Computed values

When an Au substitutional in Si-I (charge +1, spin 1, about Cs symmetry, nucleus: Au with 4 Si at 2.44 to 2.47 Å, part of the defect and with the most spin) is calculated with DD-PBE0 on HSE06 geometries (remark: the ground state is unsure), the spin density integrated over the atom's Voronoi cell is 0.314 electrons.